Simulation summary

transition-state theory on rev-vdW-DF2//r2SCAN+rVV10 gives the reaction MoCl5 → MoCl5* (between the inhibitors) at a full inhibitor layer of 1-hexyne (bound by BuCCH → C6H9* + ½ H2; 5.6 per nm²) on pristine TiN(100) (surface cell area 1.78 nm², p = 10 Pa) (remark: not checked against measurements; from a constrained structure, not a true saddle; other bonds change too; the adsorbed precursor is ionized, so this holds only at about one per cell; the inhibitors move aside, over an unknown barrier; the product can fall back, so it assumes a further step that takes 1 s; the top may be a constrained point on the way into the layer; with estimated vibrations) a log₁₀ of the net reaction rate per surface site (s⁻¹) at 250 °C, side reactions ignored of -4.7, a log₁₀ of the net reaction rate per surface site (s⁻¹) at 400 °C, side reactions ignored of -3.9 and a log₁₀ of the net reaction rate per surface site (s⁻¹) at 550 °C, side reactions ignored of -3.8.

transition-state theory on rev-vdW-DF2//r2SCAN+rVV10 predicts that the reaction Ru(tmm)(CO)3 → Ru(tmm)(CO)2* + CO (Ru(tmm)(CO)3 = tricarbonyl(trimethylenemethane)ruthenium) at a full inhibitor layer of 1,2,4-triazole (bound by triazole + OH* → C2H2N3* + H2O; 3.4 per nm²), less one molecule per cell, on amorphous SiO2 with 4.1 OH per nm² (1.45 nm² cell, gas at 10 Pa) (remark: not checked against measurements; one patch of a glass that a learned potential made; the slab has a lower form; with estimated vibrations) has a log₁₀ of the net reaction rate per surface site (s⁻¹) at 150 °C, side reactions ignored of -18.8, a log₁₀ of the net reaction rate per surface site (s⁻¹) at 250 °C, side reactions ignored of -15.5 and a log₁₀ of the net reaction rate per surface site (s⁻¹) at 350 °C, side reactions ignored of -13.3.

transition-state theory on HSE06-D3(BJ)//r2SCAN+rVV10 gives the reaction AsH3 → AsH2* + H* on bare Ge(100), with buckled dimers (p(2×2)) (1.28 nm² cell, gas at 10 Pa) (remark: r2SCAN+rVV10 missed its lab check on sticking probabilities; a by-product's leaving isn't counted; a lower path may exist; the product can fall back, so it assumes a further step that takes 1 s) a log₁₀ of the net reaction rate per surface site (s⁻¹) at 150 °C, side reactions ignored of 4.5, a log₁₀ of the net reaction rate per surface site (s⁻¹) at 250 °C, side reactions ignored of 3.6, a log₁₀ of the net reaction rate per surface site (s⁻¹) at 350 °C, side reactions ignored of 1.3 and a log₁₀ of the net reaction rate per surface site (s⁻¹) at 450 °C, side reactions ignored of -0.4.

transition-state theory on rev-vdW-DF2//r2SCAN+rVV10 predicts that the reaction [C4H11O3P]* + Ru(tmm)(CO)3 → [C4H11O3P]Ru(tmm)(CO)2* + CO (Ru(tmm)(CO)3 = tricarbonyl(trimethylenemethane)ruthenium) at a full inhibitor layer of butylphosphonic acid (bound by BuPO3H2 → PC4H10O3* + ½ H2; 5.7 per nm²), less one molecule per cell, on bare Ru(0001) (1.57 nm² cell, gas at 10 Pa) (remark: not checked against measurements; from a constrained structure, not a true saddle; the final products' energy is unknown; the reference layer relaxed to a lower form; with estimated vibrations) has a log₁₀ of the net reaction rate per surface site (s⁻¹) at 150 °C, side reactions ignored of -46.8, a log₁₀ of the net reaction rate per surface site (s⁻¹) at 250 °C, side reactions ignored of -38.1 and a log₁₀ of the net reaction rate per surface site (s⁻¹) at 350 °C, side reactions ignored of -32.2.

transition-state theory on optB88-vdW//r2SCAN+rVV10 gives the reaction O-[C4H12NSi]* + Hf(NMe2)4 → O-Hf(NMe2)3* + [C4H12NSi]NMe2 (Hf(NMe2)4 = tetrakis(dimethylamido)hafnium) at a full inhibitor layer of bis(dimethylamino)dimethylsilane (bound by SiMe2(NMe2)2 + H* → SiC4H12N* + C2H7N; 1.8 per nm²) on amorphous Al2O3 with 7.2 OH per nm² (1.11 nm² cell, gas at 10 Pa) (remark: not checked against measurements; from a constrained structure, not a true saddle; one patch of a glass that a learned potential made; the slab has a lower form; with estimated vibrations) a log₁₀ of the net reaction rate per surface site (s⁻¹) at 150 °C, side reactions ignored of -23.9, a log₁₀ of the net reaction rate per surface site (s⁻¹) at 250 °C, side reactions ignored of -20.7 and a log₁₀ of the net reaction rate per surface site (s⁻¹) at 350 °C, side reactions ignored of -18.5.

transition-state theory on rev-vdW-DF2//r2SCAN+rVV10 gives the reaction tBuCOOH → O2CtBu* + H* (by O-H scission, opening one of the surface's Si-N bonds; tBuCOOH = pivalic acid) on a-Si₃N₄ with an areal density of 4.3 per nm² for NH₂ and 4.3 per nm² for NH (surface cell area 1.16 nm², p = 10 Pa) (remark: this method missed its lab check on sticking probabilities; its edge-sharing tetrahedra may be unusually reactive; one patch of a glass that a learned potential made; the product can fall back, so it assumes a further step that takes 1 s; the slab has a lower form) a log₁₀ of the net reaction rate per surface site (s⁻¹) at 150 °C, side reactions ignored of 0.4, a log₁₀ of the net reaction rate per surface site (s⁻¹) at 250 °C, side reactions ignored of -2.3, a log₁₀ of the net reaction rate per surface site (s⁻¹) at 350 °C, side reactions ignored of -4.1 and a log₁₀ of the net reaction rate per surface site (s⁻¹) at 450 °C, side reactions ignored of -5.4.

transition-state theory on rev-vdW-DF2//r2SCAN+rVV10 predicts that the reaction [C4H9S]* + Mo(CO)6 → [C4H9S]Mo(CO)5* + CO at a full inhibitor layer of butanethiol (bound by BuSH → C4H9S* + ½ H2; 5.9 per nm²), less one molecule per cell, on bare (110) face of molybdenum (surface cell area 1.54 nm², p = 10 Pa) (remark: not checked against measurements; from a constrained structure, not a true saddle; the final products' energy is unknown; with estimated vibrations) has a log₁₀ of the net reaction rate per surface site (s⁻¹) at 150 °C, side reactions ignored of -29.1, a log₁₀ of the net reaction rate per surface site (s⁻¹) at 250 °C, side reactions ignored of -24.2 and a log₁₀ of the net reaction rate per surface site (s⁻¹) at 350 °C, side reactions ignored of -20.9.

transition-state theory on optB88-vdW//r2SCAN+rVV10 gives the reaction HfCp(NMe2)3 → Hf(C5H5)(NMe2)2* + NMe2* (HfCp(NMe2)3 = (cyclopentadienyl)tris(dimethylamido)hafnium) at a full inhibitor layer of 2,2,6,6-tetramethyl-3,5-heptanedione (enol) (bound by Hthd → C11H19O2* + ½ H2; 1.3 per nm²) on bare (111) face of copper (surface cell area 1.48 nm², p = 10 Pa) (remark: not checked against measurements; an unconfirmed saddle; the inhibitors move aside, over an unknown barrier; the product can fall back, so it assumes a further step that takes 1 s; with estimated vibrations) a log₁₀ of the net reaction rate per surface site (s⁻¹) at 150 °C, side reactions ignored of -28.8, a log₁₀ of the net reaction rate per surface site (s⁻¹) at 250 °C, side reactions ignored of -26.6 and a log₁₀ of the net reaction rate per surface site (s⁻¹) at 350 °C, side reactions ignored of -25.0.

transition-state theory on rev-vdW-DF2//r2SCAN+rVV10 predicts that the reaction O-H* + HfCl4 → O-HfCl3* + HCl at a full inhibitor layer of acetic acid (bound by AcOH + OH* → C2H3O2* + H2O; 3.4 per nm²) on amorphous WO₃, OH coverage 4.1 nm⁻² (native WOx model) (surface cell area 1.46 nm², p = 10 Pa) (remark: not checked against measurements; from a constrained structure, not a true saddle; one patch of a glass that a learned potential made; with estimated vibrations) has a log₁₀ of the net reaction rate per surface site (s⁻¹) at 150 °C, side reactions ignored of -6.4, a log₁₀ of the net reaction rate per surface site (s⁻¹) at 250 °C, side reactions ignored of -5.3 and a log₁₀ of the net reaction rate per surface site (s⁻¹) at 350 °C, side reactions ignored of -4.6.

transition-state theory on ωB97M-V//r2SCAN+rVV10 gives the reaction Hf(NMe2)4 → HfC8H24N4(H)* (in which the surface's O-H bond parts, with what it took from the surface in brackets; Hf(NMe2)4 = tetrakis(dimethylamido)hafnium) at a full inhibitor layer of butanethiol (bound by BuSH + OH* → C4H9S* + H2O; 3.3 per nm²), less one molecule per cell, on amorphous HfO₂ surface bearing 6.7 OH groups per nm² (surface cell area 1.19 nm², p = 10 Pa) (remark: not checked against measurements; from a constrained structure, not a true saddle; one patch of a glass that a learned potential made; the product can fall back, so it assumes a further step that takes 1 s; with estimated vibrations) a log₁₀ of the net reaction rate per surface site (s⁻¹) at 150 °C, side reactions ignored of 4.0, a log₁₀ of the net reaction rate per surface site (s⁻¹) at 250 °C, side reactions ignored of -0.1 and a log₁₀ of the net reaction rate per surface site (s⁻¹) at 350 °C, side reactions ignored of -3.4.

transition-state theory on rev-vdW-DF2//r2SCAN+rVV10 gives the reaction [C4H12NSi]* + HfCp(NMe2)3 → NMe2* + [C4H12NSi]Hf(C5H5)(NMe2)2* (HfCp(NMe2)3 = (cyclopentadienyl)tris(dimethylamido)hafnium) at a full inhibitor layer of bis(dimethylamino)dimethylsilane (bound by SiMe2(NMe2)2 → SiC4H12N* + C2H6N*; 1.3 per nm²) on bare W(110) (1.48 nm² cell, gas at 10 Pa) (remark: not checked against measurements; from a constrained structure, not a true saddle; the final products' energy is unknown; with estimated vibrations) a log₁₀ of the net reaction rate per surface site (s⁻¹) at 150 °C, side reactions ignored of -47.1, a log₁₀ of the net reaction rate per surface site (s⁻¹) at 250 °C, side reactions ignored of -39.4 and a log₁₀ of the net reaction rate per surface site (s⁻¹) at 350 °C, side reactions ignored of -34.2.

transition-state theory on optB88-vdW//r2SCAN+rVV10 gives the reaction [C5H7O2]* + Ru(EtCp)2 → EtCp* + [C5H7O2]Ru(EtCp)* (Ru(EtCp)2 = bis(ethylcyclopentadienyl)ruthenium) at a full inhibitor layer of acetylacetone (enol) (bound by Hacac + OH* → C5H7O2* + H2O; 3.0 per nm²) on hydroxylated m-ZrO₂(1̄11) with 4.5 bridging OH/nm² (surface cell area 1.33 nm², p = 10 Pa) (remark: not checked against measurements; from a constrained structure, not a true saddle; the final products' energy is unknown; with estimated vibrations) a log₁₀ of the net reaction rate per surface site (s⁻¹) at 150 °C, side reactions ignored of -62.9, a log₁₀ of the net reaction rate per surface site (s⁻¹) at 250 °C, side reactions ignored of -51.2 and a log₁₀ of the net reaction rate per surface site (s⁻¹) at 350 °C, side reactions ignored of -43.3.

transition-state theory on HSE06-D3(BJ)//r2SCAN+rVV10 predicts that the reaction O-H* + MoO2Cl2 → O-MoO2Cl* + HCl at a full inhibitor layer of butylphosphonic acid (bound by BuPO3H2 + OH* → PC4H10O3* + H2O; 3.4 per nm²), less one molecule per cell, on amorphous MoO₃ with an OH density of 4.1 nm⁻², as a model of native Mo oxide (surface cell area 1.46 nm², p = 10 Pa) (remark: not checked against measurements; from a constrained structure, not a true saddle; one patch of a glass that a learned potential made; the products lie above the transition state; the reference layer relaxed to a lower form; with estimated vibrations) has a log₁₀ of the net reaction rate per surface site (s⁻¹) at 250 °C, side reactions ignored of -3.3, a log₁₀ of the net reaction rate per surface site (s⁻¹) at 400 °C, side reactions ignored of -2.8 and a log₁₀ of the net reaction rate per surface site (s⁻¹) at 550 °C, side reactions ignored of -2.4.

transition-state theory on HSE06-D3(BJ)//r2SCAN+rVV10 gives the reaction O-H* + MoCl5 → O-MoCl4* + HCl at a full inhibitor layer of (dimethylamino)trimethylsilane (bound by SiMe3(NMe2) + H* → SiC3H9* + C2H7N; 2.8 per nm²) on Cu₂O(100) with 5.6×10¹⁴ cm⁻² bridging OH (copper native oxide model) (surface cell area 1.43 nm², p = 10 Pa) (remark: not checked against measurements; an unconfirmed saddle; its electronic state is in doubt; the adsorbed precursor is ionized, so this holds only at about one per cell; with estimated vibrations) a log₁₀ of the net reaction rate per surface site (s⁻¹) at 250 °C, side reactions ignored of -13.5, a log₁₀ of the net reaction rate per surface site (s⁻¹) at 400 °C, side reactions ignored of -10.5 and a log₁₀ of the net reaction rate per surface site (s⁻¹) at 550 °C, side reactions ignored of -8.5.

transition-state theory on rev-vdW-DF2//r2SCAN+rVV10 gives the reaction O-H* + Ru(EtCp)2 → O-Ru(EtCp)* + EtCpH (Ru(EtCp)2 = bis(ethylcyclopentadienyl)ruthenium) at a full inhibitor layer of trimethoxy(propyl)silane (bound by Si(nPr)(OMe)3 + H* → SiC5H13O2* + CH4O; 1.6 per nm²) on amorphous Ta₂O₅ surface bearing 4.7 OH groups per nm² (surface cell area 1.27 nm², p = 10 Pa) (remark: not checked against measurements; an unconfirmed saddle; one patch of a glass that a learned potential made; the separated products may be too high; the slab has a lower form; with estimated vibrations) a log₁₀ of the net reaction rate per surface site (s⁻¹) at 150 °C, side reactions ignored of -15.3, a log₁₀ of the net reaction rate per surface site (s⁻¹) at 250 °C, side reactions ignored of -12.2 and a log₁₀ of the net reaction rate per surface site (s⁻¹) at 350 °C, side reactions ignored of -10.4.

transition-state theory on rev-vdW-DF2//r2SCAN+rVV10 predicts that the reaction O-H* + butanal → O-(butanal·H)* on amorphous TiO₂ surface bearing 4.1 OH groups per nm² (surface cell area 1.46 nm², p = 10 Pa) (remark: this method missed its lab check on sticking probabilities; one patch of a glass that a learned potential made; the product can fall back, so it assumes a further step that takes 1 s) has a log₁₀ of the net reaction rate per surface site (s⁻¹) at 150 °C, side reactions ignored of -6.5, a log₁₀ of the net reaction rate per surface site (s⁻¹) at 250 °C, side reactions ignored of -8.0, a log₁₀ of the net reaction rate per surface site (s⁻¹) at 350 °C, side reactions ignored of -9.0 and a log₁₀ of the net reaction rate per surface site (s⁻¹) at 450 °C, side reactions ignored of -9.7.